First-principles data

Within PBEsol, diffusion of the pair of substitutional P and a vacancy on Si sites along the (103)[010] symmetric tilt grain boundary in C11b MoSi2 (remark: not checked against measurements) is found to have a defect segregation energy with respect to bulk MoSi2 (negative = bound) of -1.39 eV. diffusion of the interstitial O along the coincidence interface of tetragonal MoSi2(110) with Ti(0001) (heterointerface cell of 4:9 surface cells at 0.1°, Ti lattice strained to fit by 2.8% and 2.5%) was studied in PBEsol (remark: the same calculation in r2SCAN missed its lab check; an idealized interface; the defect probably lies lower away from the interface), where its defect segregation energy with respect to bulk MoSi2 (negative = bound) equals -5.54 eV. diffusion of the interstitial N along the coincidence interface of tetragonal MoSi2(110) with N-terminated wurtzite AlN(000-1) (4:9 lattice match, 0.1° rotation, strains of -2.8% and -3.1% in AlN) was studied in RPBE (remark: the same calculation in r2SCAN missed its lab check; an idealized interface), where its defect segregation energy with respect to bulk MoSi2 (negative = bound) equals -3.43 eV. diffusion of the Mo vacancy along the coincidence interface of tetragonal MoSi2(110) with two sheets of graphene (lattice-matched at 4:13 surface cells with a 13.9° twist, mismatch strain of 2.1% and 1.8% taken up by graphene) was studied in rev-vdW-DF2 (remark: the same calculation in r2SCAN missed its lab check; an idealized interface), where its defect segregation energy with respect to bulk MoSi2 (negative = bound) equals -2.04 eV.